Simulation summary

According to PBEsol on r2SCAN geometries, interstitial Ge in NbC [Fm-3m] (remark: not checked against measurements; the ideal crystal is unstable in this method; it pushes an atom of C off its site) has a Ge defect formation energy (reference: elemental bulk Ge) of 7.48 eV.

At the RPBE on r2SCAN geometries level, a Cd dopant on a Mo site in Mo3Si [Pm-3n] (remark: not checked against measurements) shows a defect formation energy of dissolved Cd, chemical potentials fixed by bulk Cd and bulk Mo of 3.37 eV.